Computed values

With PBEsol, we obtain for a (001)-oriented surface of bct indium (11.3 Å film) a surface formation energy of 0.5 J m⁻². When In (I4/mmm) is measured, the mean surface energy is 0.63 J/m² (generally measured just below the melting point).
Calculations on a neutral Se vacancy (next to 3 Ti) in TiSnSe4 (P-3m1) (24-atom cell, from the pure elements) with PBE+D3(BJ) yield an energy of formation of 2.6 eV.
Calculations on a neutral vacancy on the Mg sublattice (V_Mg) in MgAl2SiO6 (P-3m1) (40-atom cell) with r2SCAN+D4 yield a total spin magnetic moment of the cell of 2 μB and a max. atomic spin moment m_s of 0.295 μB.
Calculations on GaB3P4 (P-43m) with PBE yield a cell volume per atom of 14 A^3/atom.
With PBEsol, we obtain for Hf2CoNi2PtSi4 (Cm) an E_f of -0.8 eV atom⁻¹.
Calculations on a sheet of 3R-NbSe2 (R3m) (2 layers) with PBEsol yield a DOS within ~0.2 eV of E_F of 0.869 states/eV per atom.
With LDA, we obtain for rock-salt BaS (Fm-3m) a theoretical bandgap energy of 1.9 eV. Experiment gives it a band gap of 3.8 eV (rock salt, indirect).
With r2SCAN, we obtain for the (010) surface of KSb2 (C2/m) (8.4 Å film) a surface formation energy of 0.3 J m⁻².
With optB88-vdW, we obtain for a (110)-oriented surface of tetragonal tungsten disilicide (I4/mmm) (6.8 Å film) a theoretical bandgap energy of 0.0 eV. Measurements on WSi2 (hexagonal, P6222) find a band gap of 0.4 eV (film, thermal gap from intrinsic region above 800 K, metastable phase, sheet resistivity vs temperature).
Calculations on ordered AgBr0.25Cl0.75 (P-43m) with HSE06+D3(BJ) (remark: doubtful: it includes the strain energy of another functional's geometry) yield a mixing enthalpy with respect to F-43m AgBr and F-43m AgCl of 0.836 meV atom⁻¹.
With r2SCAN, we obtain for a neutral Ga-on-Li antisite (Ga_Li) (next to 7 Ga and 7 Li) in Li3Ga2 (R-3m) (35-atom cell, Ga-rich) (remark: doubtful: it includes the strain energy of another functional's geometry) an energy of formation of 0.2 eV.
With PET-MAD-S 1.6 (machine-learned potential), we obtain for a neutral As-on-In antisite (As_In) in CuPt-ordered In0.5Ga0.5As (28-atom cell, from the pure elements) an energy of formation of 1.7 eV.